First-principles data

Task: estimate the r2SCAN meta-GGA result for Ag substituting for Pt (next to 2 Ge, 4 Pt and 4 Si) in Pt4GeSi3 in P21/m (12.5% Ag).
Answer: N(E) within ~0.4 eV of E_F 0.276 states/eV per atom